Calculated properties

Within PET-OMat-S (machine-learned potential), orthorhombic Ga3P2Sb (Imm2) is found to have an atomic volume of 23.6 Å³ per atom.
Within LDA, trigonal HfSeTe (P-3m1) is found to have an atomic volume of 25.2 Å³ per atom.
Within r²SCAN+D3(BJ)-ATM, trigonal K3Ta2BiO9 (P-3m1) is found to have an atomic volume of 13.1 Å³ per atom.
CoNiRu4 (P4/mmm) was studied in GGA-PBEsol, where its atomic volume equals 12.4 Å³ per atom.
monoclinic K2Te5 (C2/m) was studied in r²SCAN, where its atomic volume equals 38.0 Å³ per atom.
orthorhombic CoSi (Pnma) was studied in HSE, where its atomic volume equals 11.1 Å³ per atom.
Within r²SCAN, CdZn3S2Se2 (Cmm2) is found to have an atomic volume of 22.5 Å³ per atom.
Within r²SCAN+SOC, trigonal Nb2WRuC4 (P3m1) is found to have an atomic volume of 10.8 Å³ per atom.